DFT (PBE) run on Mg2Cd3SeTe4 (Cm), [010] axis strained uniaxially by -1.5% finished: maximum distance from Cd to its first-shell neighbors = 2.869 angstrom, mean transverse normal strain = 0.501 %
DFT (PBEsol) run on CdHgZnSe3 (Imm2), [100] axis strained uniaxially by -1.5% finished: maximum distance from Cd to its first-shell neighbors = 2.620 angstrom, mean transverse normal strain = 0.502 %
DFT (PBE) run on CdZnSnO4 (Pmc2_1), at 4 gigapascals finished: maximum distance from Cd to its first-shell neighbors = 2.673 angstrom, volume strain ε_V = -10.46 %
r2SCAN meta-GGA run on Zn2Cd4SeTe5 (Pmm2), biaxial ε_∥ = +2.4%, (010) plane finished: maximum distance from Cd to its first-shell neighbors = 2.858 angstrom, relative change in the (010) interplanar spacing = -1.885 %
r2SCAN meta-GGA run on MgCdZn2S4 (Amm2), biaxial ε_∥ = +1.2%, (010) plane finished: maximum distance from Cd to its first-shell neighbors = 2.527 angstrom, relative change in the (010) interplanar spacing = -0.974 %
DFT (PBE) run on ordered CdS0.75Se0.25 (Amm2), [010] axis strained uniaxially by +3% finished: maximum distance from Cd to its first-shell neighbors = 2.676 angstrom, mean transverse normal strain = -1.052 %
r2SCAN meta-GGA run on CdGeAs2 (Aem2), biaxial ε_∥ = +1.6%, (100) plane finished: maximum distance from Cd to its first-shell neighbors = 2.699 angstrom, relative change in the (100) interplanar spacing = -1.097 %
DFT (PBEsol) run on Cd5Zn5S2Te8 (Cm), biaxial ε_∥ = +1%, (100) plane finished: maximum distance from Cd to its first-shell neighbors = 2.796 angstrom, relative change in the (100) interplanar spacing = -0.726 %
DFT (PBE) run on ordered CdS0.5Se0.5 (C2/m), biaxial ε_∥ = -1.5%, (100) plane finished: maximum distance from Cd to its first-shell neighbors = 2.977 angstrom
DFT (PBEsol) run on PbCdSn2S4 (C2/m), biaxial ε_∥ = -0.75%, (100) plane finished: maximum distance from Cd to its first-shell neighbors = 2.750 angstrom, relative change in the (100) interplanar spacing = 0.891 %
DFT (PBEsol) run on hcp Cd, biaxial ε_∥ = -4.5%, (0001) plane (remark: doubtful) finished: maximum distance from Cd to its first-shell neighbors = 3.338 angstrom, relative change in the (0001) interplanar spacing = 3.852 %
DFT (PBE) run on CdMgZn2Te4 (Pmm2), [010] axis strained uniaxially by +1.5% finished: maximum distance from Cd to its first-shell neighbors = 2.854 angstrom, mean transverse normal strain = -0.440 %
DFT (PBEsol) run on ordered Cd0.375Zn0.625 (Pmm2), at 12 gigapascals finished: maximum distance from Cd to its first-shell neighbors = 2.829 angstrom, volume strain ε_V = -11.13 %
DFT (PBEsol) run on CdMnSe2 (Cm), [001] axis strained uniaxially by +1.5% finished: maximum distance from Cd to its first-shell neighbors = 2.644 angstrom, mean transverse normal strain = -0.553 %
DFT-LDA run on CdMg5Te6 (C2), [010] axis strained uniaxially by -1% finished: maximum distance from Cd to its first-shell neighbors = 2.807 angstrom, mean transverse normal strain = 0.263 %
r2SCAN meta-GGA run on Pb3CdS4 (Pmmm), +1% biaxial strain in the (001) plane finished: maximum distance from Cd to its first-shell neighbors = 2.974 angstrom, relative change in the (001) interplanar spacing = -0.775 %
r2SCAN meta-GGA run on Cd3ZnTe4 (Cm), +3% biaxial strain in the (001) plane finished: maximum distance from Cd to its first-shell neighbors = 2.883 angstrom, relative change in the (001) interplanar spacing = -3.259 %
r2SCAN meta-GGA run on PbCd5S2Se4 (Cm), [010] axis strained uniaxially by -1.5% finished: maximum distance from Cd to its first-shell neighbors = 2.711 angstrom, mean transverse normal strain = 0.500 %
DFT (PBEsol) run on Cd6ZnSTe6 (Cm), +0.5% biaxial strain in the (100) plane finished: maximum distance from Cd to its first-shell neighbors = 2.825 angstrom, relative change in the (100) interplanar spacing = -0.427 %
DFT (PBEsol) run on Pb5CdTe6 (C2/m), [100] axis strained uniaxially by -2% finished: maximum distance from Cd to its first-shell neighbors = 3.060 angstrom, mean transverse normal strain = 0.670 %
DFT (PBEsol) run on CaCdAsI (Pmm2), [001] axis strained uniaxially by +1% finished: maximum distance from Cd to its first-shell neighbors = 2.540 angstrom, mean transverse normal strain = -0.405 %
DFT (PBEsol) run on ordered Cd0.25Zn0.75Te (Cm), biaxial ε_∥ = -0.75%, (001) plane finished: maximum distance from Cd to its first-shell neighbors = 2.786 angstrom, relative change in the (001) interplanar spacing = 0.756 %
DFT (PBEsol) run on Mg2CdO3 (Immm), biaxial ε_∥ = +1.5%, (001) plane finished: maximum distance from Cd to its first-shell neighbors = 2.327 angstrom, relative change in the (001) interplanar spacing = -0.921 %
DFT (PBEsol) run on CdZnSSe (Pmc2_1), [010] axis strained uniaxially by +2.4% finished: maximum distance from Cd to its first-shell neighbors = 2.617 angstrom, mean transverse normal strain = -0.804 %
DFT (PBE) run on CdZn5O6 (Cm), biaxial ε_∥ = +1.6%, (100) plane finished: maximum distance from Cd to its first-shell neighbors = 2.230 angstrom, relative change in the (100) interplanar spacing = -1.727 %
DFT (PBEsol) run on Mg5CdO6 (C2/m), biaxial ε_∥ = +0.75%, (001) plane finished: maximum distance from Cd to its first-shell neighbors = 2.290 angstrom, relative change in the (001) interplanar spacing = -0.389 %
r2SCAN meta-GGA run on Mg3CdZn4O8 (Pm), biaxial ε_∥ = +1.2%, (001) plane finished: maximum distance from Cd to its first-shell neighbors = 2.242 angstrom, relative change in the (001) interplanar spacing = -1.348 %
PBE+D3(BJ) run on Cd2ZnCl6 (C2/m), biaxial ε_∥ = +1.6%, (010) plane finished: maximum distance from Cd to its first-shell neighbors = 2.692 angstrom, relative change in the (010) interplanar spacing = -0.898 %
r2SCAN meta-GGA run on Hg3Cd3STe5 (Pmmm), at 6 GPa finished: maximum distance from Cd to its first-shell neighbors = 3.034 angstrom, volume strain ε_V = -8.256 %
DFT (PBE) run on CdSnO3 (C2/m), biaxial ε_∥ = -2%, (010) plane finished: maximum distance from Cd to its first-shell neighbors = 2.221 angstrom, relative change in the (010) interplanar spacing = 1.349 %
DFT (PBEsol) run on NaCdSb (Pnma), biaxial ε_∥ = -0.8%, (001) plane finished: maximum distance from Cd to its first-shell neighbors = 2.952 angstrom, relative change in the (001) interplanar spacing = 0.683 %
DFT (PBEsol) run on CdSbSnBr (Pmmn), [010] axis strained uniaxially by +1.5% finished: maximum distance from Cd to its first-shell neighbors = 2.997 angstrom, mean transverse normal strain = -0.566 %